Computed values

NiAl (CsCl prototype), Σ5 (310)[001] symmetric tilt GB, Co on Ni site, one Ni atom replaced by solute per 0.78 nm² of GB, 2.0 Å from the boundary plane
functional: DFT-r2SCAN
remark: not checked against measurements
ΔE_seg from a substitutional site in bulk NiAl (negative = attractive): 0.05 eV